Computed values

At the harmonic transition-state theory on r2SCAN+rVV10//rev-vdW-DF2 level, the reaction chain-C6* → CCCC* + C2* on Si-terminated tetragonal MoSi2(112) (chain-C6: a chain of bare carbon atoms) (remark: the same calculation in rev-vdW-DF2 missed its lab check on barriers) shows a log₁₀ of the forward rate constant k_f (s⁻¹) at 200 °C of -11.8, a log₁₀ of the forward rate constant k_f (s⁻¹) at 300 °C of -7.2, a log₁₀ of the forward rate constant k_f (s⁻¹) at 400 °C of -4.0 and a log10 of the backward rate constant in site⁻¹ s⁻¹ at 300 °C and unit coverages of 3.3.
At the PBEsol + Landauer transport level, the Mo2N (fcc metal with ordered N in half of its octahedral holes)(001) / bcc Mo(110) junction (written bottom/top, 3:8 surface unit cells matched, mismatch strain up to 2.4%, each crystal twisted by 8° from the previous one (close-packed rows)) (remark: the same calculation in r2SCAN missed its lab check on sharp joins of pure metals; an idealized interface; may not be converged) shows a specific resistance (resistance × area) of 1.64 fΩ m², a mean electron reflectivity (incidence from the lower Mo₂N) of 53.9 %, a mean electron reflectivity seen from the upper Mo of 69.3 % and a ballistic Landauer conductance per unit area of 0.3748 ×10¹⁵ S/m².
According to r2SCAN, an ordered substitutional alloy with Ge occupying 1/32 of the Si sites in silicon (Fd3̄m, No. 227) (neutral Si₃₁Ge supercell, space group I4̄3m, uniaxial tension along [111], all other stress components relaxed) has a true tensile stress σ at ε = 1% of 1.90 GPa, a true tensile stress σ at ε = 2.5% of 4.66 GPa, a true tensile stress σ at ε = 5% of 8.98 GPa, a true tensile stress σ at ε = 7.5% of 12.8 GPa, a true tensile stress σ at ε = 10% of 16.1 GPa and a true tensile stress σ at ε = 12.5% of 18.7 GPa.
At the r2SCAN ΔSCF on r2SCAN+rVV10 geometries level, a surface Ru atom (bonded to 6 Al and 4 Ru, and to O of the adsorbate; level with the adsorbate-free surface's top heavy atom; one of 2 alike) beside reacted RuO4 (split into O2Ru (on Al and Ru) and 2 × O (on Al and Ru)) on bare RuAl(110) (coverage 1.00 per nm²) (remark: its lab check passed, but had no case like this; other products may be lower) shows a Ru 3d5/2 BE shift from the substrate signal of 0.33 eV, a Ru 3d5/2 initial-state shift vs. the substrate line of 0.45 eV and a final-state contribution to the Ru 3d5/2 core-level shift relative to the substrate peak of -0.12 eV.
At the r2SCAN+rVV10 level, the reaction RuCpEt(CO)2 → RuC9H10O2* (in which the surface's Si-N bond parts; RuCpEt(CO)2 = dicarbonyl(cyclopentadienyl)(ethyl)ruthenium) at a full inhibitor layer of acetylacetone (enol) (bound by Hacac + NH2* → C5H7O2* + NH3; 3.4 per nm²), less one molecule per cell, on amorphous Si₃N₄ surface with 4.3 NH₂ nm⁻² and 4.3 NH nm⁻² (1.16 nm² surface unit cell) (remark: one patch of a glass that a learned potential made; the slab has a lower form) shows a q_Bader of the reacting Si atom at the transition state of 3.08 e, a q_Bader of the reacting N atom at the transition state of -1.35 e, a q_Bader of the reacting C atom at the transition state of 0.99 e and a q_Bader of the reacting O atom at the transition state of -1.41 e.
According to harmonic transition-state theory on optB88-vdW//rev-vdW-DF2, CHC* dissociation into CH* and C* on Ru(0001) with 5.9 preadsorbed I atoms per nm² (1.02 nm² surface supercell) (remark: the same calculation in rev-vdW-DF2 missed its lab check on clean surfaces' barriers) has a log₁₀ of the forward rate constant k_f (s⁻¹) at 200 °C of 0.9, a log₁₀ of the forward rate constant k_f (s⁻¹) at 300 °C of 3.0, a log₁₀ of the forward rate constant k_f (s⁻¹) at 400 °C of 4.5 and a log10 of the backward rate constant in site⁻¹ s⁻¹ at 300 °C and unit coverages of 0.6.
According to r2SCAN+rVV10, the 180° domain wall on (11-20) in wurtzite InN (the armchair inversion boundary, at -4% biaxial strain across the polar axis) (remark: not checked against measurements; one structure has almost no gap; small changes of the gap are unreliable) has a computed VBM–CBM gap (of a single domain, on the supercell's k-mesh) of 0.00 eV, a computed VBM–CBM gap (with the walls, on the supercell's k-mesh) of 0.02 eV, a VBM position relative to the single-domain VBM of 0.00 eV and a ΔE_c relative to a single domain of 0.02 eV.
According to HSE06 on r2SCAN geometries, an O atom (bonded to 3 In; 2.73 Å from the defect) at an O vacancy holding two H (charge 0; as two H on metals; the missing O was bonded to 3 In; nearest metals In at 1.9 Å, In at 2.1 Å, In at 2.1 Å, In at 3.7 Å and In at 3.7 Å) in amorphous In-Ga mixed oxide with a molar In-to-Ga ratio of 3:1 (remark: such values missed their lab check; a learned potential made the glass) has a ¹⁷O quadrupole coupling constant (C_Q) of -3.12 MHz.
According to rev-vdW-DF2, an adlayer of iPr-dad on Ni(111) (1.32 nm² cell, iPr-dad: 1,4-diisopropyl-1,4-diazabutadiene) (remark: not checked against measurements) has an E_ads per adsorbate at 0.8 nm⁻² (average, negative = bound) of -2.68 eV, an E_ads per adsorbate at 1.5 nm⁻² (average, negative = bound) of -2.47 eV and an E_ads per adsorbate at 2.3 nm⁻² (average, negative = bound) of -1.81 eV.
According to HSE06-D3(BJ)//r2SCAN+rVV10, the reaction Mg(C5H5)2(g) + H* → MgC5H5* + C5H6(g) (exchange with a surface group; the molecule's C atom bonds to the surface group's H atom, and the rest of the molecule stays on the surface) at a surface N atom on H/Al₀.₂₅Ga₀.₇₅N(0001̄) (three-quarters of the surface atoms H-terminated, A = 1.04 nm² per cell) (remark: not checked against measurements; one random arrangement of the alloy) has an E_ads before reaction (negative = bound) of -1.10 eV, an E(separated products) − E(separated reactants) of -0.26 eV and a reaction energy ΔE, separated reactants → adsorbed products (before desorption) of 0.08 eV.
According to B2GP-PLYP-D3(BJ)//ωB97X-D3(BJ), the gas-phase dissociative ionization e⁻ + AlCl2(OEt) → AlCl(OEt) + Cl⁺ + 2 e⁻ (remark: not checked against measurements) has a thermochemical reaction threshold ΔE(0 K) of 17.86 eV.
According to TASK, an O vacancy near the interface of amorphous HfO2 on amorphous Al2O3 (4.1 Å into the amorphous HfO2 from interface 2, at a site bonded to 3 Hf) (remark: one site in one model; the glass itself may hold the carrier; the same calculation in HSE06 missed its lab check) has a trap energy E_T − E_V for the +1/0 transition, with respect to the a-HfO₂ valence band of 4.59 eV.